DFT (r2SCAN) predicts that BaCuBiAs in I4/mmm (wavelength: 555, thickness: 10) has a reflectivity difference ΔR between polarisations at λ = 555 nm of 3 points.